| compound | symmetry | system | method | remark | E_f [eV] |
|---|---|---|---|---|---|
| ZrSiTe | #129 | neutral B in an interstitial position, 24-atom simulation cell, with respect to the elemental phases | PBE | doubtful: it includes the strain energy of another functional's geometry | 2.3 |
| Sn₄Ge₇Si | #156 | neutral Sn vacancy (site 2 of 4), 36-atom simulation cell, with respect to the elemental phases | PET-OMAD-S (machine-learned potential) | - | 1.9 |
| AlIn₄PAs₄ | #8 | neutral In vacancy (site 1 of 4), 30-atom simulation cell, with respect to the elemental phases | r2SCAN | - | 4.1 |
| In7P2As5 | R3m | neutral As vacancy (site 2 of 5), 42-atom cell, from the pure elements | r²SCAN+D3(BJ) | doubtful: it includes the strain energy of another functional's geometry | 3.1 |
| chalcopyrite ZnGeAs2 | I-42d | neutral Ge interstitial, 32-atom cell, from the pure elements | PBE | - | 2.7 |
| IrO₂ | #136 | neutral Ir vacancy, in the oxygen-rich limit, using a cell of 24 atoms | RPBE | doubtful: it includes the strain energy of another functional's geometry | 0.3 |
| Mo₂BiAgO₈ | #82 | neutral Cu in an interstitial position, 24-atom simulation cell, with respect to the elemental phases | PBEsol | - | 2.4 |
| Ga5As3Sb2 | Cm | neutral Sb vacancy (site 2 of 2), 30-atom cell, from the pure elements | PET-OMat-S (machine-learned potential) | - | 2.4 |
| MnPS₃ | #12 | neutral Mn vacancy, 30-atom simulation cell, with respect to the elemental phases | r2SCAN | doubtful: it includes the strain energy of another functional's geometry | 3.3 |
| Ge₂SiN₄ | #6 | neutral N vacancy (site 8 of 8), 28-atom simulation cell, with respect to the elemental phases | r²SCAN+D3(BJ) | doubtful: it includes the strain energy of another functional's geometry | 2.8 |
| Zn2SSe | P-4m2 | neutral Zn vacancy, under -0.8% of biaxial strain in the (001) plane, 32-atom cell, from the pure elements | MACE-MPA-0 (machine-learned potential) | - | 2.6 |
| Sn₃Ge₄Si₃ | #160 | neutral Ge vacancy (next to 3 Ge and 1 Sn), 30-atom simulation cell, with respect to the elemental phases | PET-OMAD-S+D3(BJ) (machine-learned potential) | - | 2.0 |
| B20 CoSi | - | neutral Co vacancy, in the cobalt-rich limit, using a cell of 32 atoms | LDA | doubtful: it includes the strain energy of another functional's geometry | 1.7 |
| PtSnS₂Se₂ | #156 | neutral Se on the Pt site, 24-atom simulation cell, with respect to the elemental phases | PW91 | doubtful: it includes the strain energy of another functional's geometry | 1.8 |
| Sb₄SeTe₅ | #2 | neutral Te vacancy (site 2 of 3), 30-atom simulation cell, with respect to the elemental phases | PBE+D3 | doubtful: it includes the strain energy of another functional's geometry | 1.3 |
| orthorhombic TiBaO₃ | - | neutral O vacancy (next to 2 Ti), 30-atom simulation cell, with respect to the elemental phases | PBEsol | - | 5.6 |
| Cd₄MgSe₃Te₂ | #8 | neutral Te vacancy (next to 4 Cd), 30-atom simulation cell, with respect to the elemental phases | SevenNet-0+D3(BJ) (machine-learned potential) | - | 2.2 |
| Al₃Ru₂ | #139 | neutral Al vacancy (next to 9 Al and 5 Ru), in the aluminum-rich limit, using a cell of 25 atoms | r2SCAN | - | 3.3 |
| NbAlPb₂O₆ | #123 | neutral Al self-interstitial, 30-atom simulation cell, with respect to the elemental phases | SevenNet-l3i5+D3(BJ) (machine-learned potential) | - | 1.5 |
| Li₂Si | #166 | neutral Li vacancy (11-fold site), in the silicon-rich limit, using a cell of 24 atoms | r²SCAN+D3(BJ) | doubtful: it includes the strain energy of another functional's geometry | 0.9 |
| Ga2SeS | P-6m2 | neutral Ga vacancy (next to 1 Ga and 3 S), 32-atom cell, from the pure elements | LDA | doubtful: it includes the strain energy of another functional's geometry | 3.2 |
| Nb₄Ta₂AsP₅ | #8 | neutral As self-interstitial, 36-atom simulation cell, with respect to the elemental phases | LAK | doubtful: it includes the strain energy of another functional's geometry | 5.6 |
| Hg₂La | #191 | neutral B in an interstitial position, in the mercury-rich limit, using a cell of 36 atoms | PBEsol | - | 2.2 |
| GaAlN₂ | #156 | neutral H in an interstitial position, 36-atom simulation cell, with respect to the elemental phases | r2SCAN | doubtful: it includes the strain energy of another functional's geometry | 3.6 |